{"formula": "AlB3N3Sb", "sg": "Pmm2", "xc": "PBE+D3(BJ)", "E_f [eV per atom]": -0.14}
{"formula": "InN", "sg": "P-6m2", "case": "initial structure: P-6m2", "experimental value": "InN (phase not stated): band gap 0.7 eV (approximate, revised value)", "xc": "PBE0", "theoretical energy band gap [eV]": 0.35}